Within r2SCAN, an O atom (bonded to 2 In and 1 Ga; to 3 In and 1 Ga without the defect; 2.30 Å from the defect) at an O vacancy (charge +2; the missing O was bonded to 2 In, 1 Ga and 1 Zn; nearest metals In at 2.3 Å, Zn at 2.5 Å, In at 3.0 Å, Ga at 3.3 Å and Ga at 3.4 Å) in amorphous InGaZnO$_4$ quenched at 270 K/ps (remark: not checked against measurements; a learned potential made the glass; includes a lasting rearrangement of the glass; without the cell's charged background, about 0.2 eV higher per unit of positive charge; with the core hole its sign may differ) is found to have an initial-state O 1s binding-energy shift (relative to its element's mean in the defect-free film) of 0.33 eV and an initial-state O 1s binding-energy shift (relative to the same atom without the defect) of 0.26 eV.

Within scalar-relativistic r²SCAN, an isolated neutral Mn–Pt atom pair (classical trajectories on the repulsive branch of the lowest potential curve found, Pt impinging on stationary Mn, laboratory impact energy) (remark: not checked against measurements) is found to have a nuclear stopping cross section (at 455 eV) of 648 eV Å², a nuclear stopping cross section (at 1365 eV) of 1270 eV Å², a nuclear stopping cross section (at 4551 eV) of 2460 eV Å² and a nuclear stopping cross section (at 13653 eV) of 4090 eV Å².

O on N's site next to a vacancy of Al in wurtzite AlN (space group P63mc) (charge +1, spin 3/2, about Cs symmetry, nucleus: N with 3 Al at 1.88 to 1.90 Å, with the most spin, mean of 3 alike) was studied in r²SCAN on HSE06 geometries (remark: a state with opposed spins is lower; the ground state is unsure; in a test radical the isotropic part was over 25% off the all-electron value), where its isotropic ¹⁴N hyperfine coupling a equals 16.4 MHz and its axial ¹⁴N hyperfine coupling b (A∥ = a + 2b) equals 12.5 MHz.

Within HSE06, the V$_{Mg}$–H$_{i}$ pair in MgO (magnesium oxide) (space group Fm-3m) (charge 0, spin 1/2, about C4v symmetry, nucleus: O with 6 Mg at 2.08 to 2.15 Å, 2.94 Å from the atom with the most spin, mean of 4 alike) (remark: HSE06, which gave the structure, may spread the hole too far) is found to have an isotropic ¹⁷O hyperfine coupling a of -2.18 MHz, an axial ¹⁷O hyperfine coupling b (A∥ = a + 2b) of -5.03 MHz, a quadrupole coupling eQVzz/h of ¹⁷O of -0.72 MHz, a field-gradient asymmetry η of 0.61, a net spin on the atom (in its Voronoi cell) of 0.027 electrons and a net s spin on the atom (in its PAW sphere) of 0.001 electrons.